Calculated properties

| Crystal | Space group | Method | Remark | Result |
|---|---|---|---|---|
| BeZnS₂ | Pmn2₁ | GLLB-SC | - | conduction-band effective mass 0.41 m_0 |
| Hf₂InN | R3m | r2SCAN | without LO-TO splitting | highest Γ-point phonon frequency 516 1/cm |
| InAlPSb | P222₁ | HSE06 | - | calculated direct gap Eg,dir 0.927 eV |
| Zr₂Ru | P3̄m1 | PET-MAD-S 1.6 (machine-learned potential) | - | E_form -0.35 eV/atom |
| ZrSe₂I₂ | C2/m | rVV10 | - | orientationally averaged effective hole mass (harmonic average) 1.183 m_0; polycrystalline shear modulus in the Voigt-Reuss-Hill approximation 10.56 GPa; Young's modulus (Voigt–Reuss–Hill average) 27.07 GPa; isotropic Poisson ratio (VRH) 0.282 |
| NaLiO | F4̄3m | MACE-MPA-0+D3(BJ) (machine-learned potential) | without LO-TO splitting | highest Γ-point phonon frequency 375 1/cm |
| K₂Na₂ZrS₃Se | Cm | PET-OMat-S (machine-learned potential) | - | lowest Γ-point phonon frequency excluding acoustic modes (imaginary reported as negative) 54.11 1/cm |
| Cs2SrCdCl6 | Fm-3m | PBEsol+D3 | - | conduction-band effective mass 0.38 m_0 |
| LuZrTi2P2 | I4mm | HSE06 | - | mean atomic volume 17.0 Å3/atom |
| Pt₇Cu | Fm3̄m | rev-vdW-DF2 | - | E_form -0.07 eV/atom |
| Ca₂Au₂AsP | P3m1 | SG4 | without LO-TO splitting | highest Γ-point phonon frequency 226 1/cm |
| RbMg₄P₂As | P4/mmm | r2SCAN | - | orientationally averaged effective hole mass (harmonic average) 0.895 m_0 |